Task: estimate the ωB97M-V//ωB97X-D3(BJ) result for gaseous GeH2(NMe3) (name: dihydrido(trimethylamine)germanium).
Answer: Ge 4p character of the added electron's orbital in the dissociated anion 99 % and √⟨r²⟩ for the orbital holding the added electron in the fragmented anion 2.0 Å